{"formula": "CsCl-type PbLi", "xc": "PET-OMat-S (machine-learned potential)", "remark": "without LO-TO splitting", "highest Γ-point phonon frequency [cm^-1]": 241}
{"formula": "SiGe7", "sg": "Pmm2", "xc": "Tersoff (force field)", "atomic volume [Å³/atom]": 22.3}
{"formula": "AgTaO3", "sg": "R-3c", "xc": "r²SCAN+rVV10", "calculated bandgap [eV]": 2.23}
{"formula": "iron monoantimonide", "sg": "P63/mmc", "xc": "DFT-LDA", "remark": "doubtful", "atomic volume [Å³/atom]": 16.3}
{"formula": "GeSiO4", "sg": "P63", "case": "lattice parameters set to SnSiO4 values", "xc": "DFT (PBE)", "lowest zone-center optical phonon frequency (negative if imaginary) [cm^-1]": 48.08}
{"formula": "Al2ScLaO6", "sg": "I-42m", "case": "P = 1.5 GPa", "xc": "DFT (PBE)", "CBM effective mass [m_e]": 1.38}
{"formula": "RuFe", "sg": "Pm-3m", "xc": "DFT (PBE)", "density of states within about 0.2 eV of the Fermi energy [states/eV per atom]": 1.273, "⟨vF⟩ [10⁵ m/s]": 4.045, "spin polarization around the Fermi energy [%]": -19.35, "maximum local spin moment [μ_B]": 2.436}
{"formula": "Pb3SeTe2", "sg": "P3m1", "xc": "PET-OMAD-S (machine-learned potential)", "atomic volume [Å³/atom]": 41.0}